Calculated properties

| compound | symmetry | system | method | remark | direction-averaged surface stress (tensile positive) [N/m] |
|---|---|---|---|---|---|
| SrAl2H2(0001) slab | P-3m1, #164 | terminated by a half layer of Sr over H | r²SCAN | - | -0.5 |
| Ti3O2 | R-3c | (0001) surface, ending in O over 3 Ti | r²SCAN | - | -0.3 |
| DyCrB4(100) slab | Pbam, #55 | terminated by B (out of DyCrB2) over B, DyCrB (out of DyCrB2) and B | r²SCAN | - | 1.0 |
| Nd2Pt2O7 | Fd-3m | (100) surface, ending in half a plane of Nd2Pt2 over O | r²SCAN | 4f levels left out | -0.9 |
| TlSmSe2(10-110) slab | R-3m, #166 | terminated by Se over TlSm | r2SCAN+rVV10 | 4f levels left out | 0.3 |
| B2 MgAg(110) slab | Pm-3m, #221 | terminated by MgAg over MgAg | r²SCAN | - | 1.0 |
| Cr2N (dichromium nitride) | P-31m, #162 | (11-21) slab, terminated by a half layer of N over 3 Cr | r²SCAN | - | 0.3 |
| Sr3Al2Bi4(100) slab | C2/c, #15 | terminated by Al over Bi | r2SCAN+rVV10 | - | 0.5 |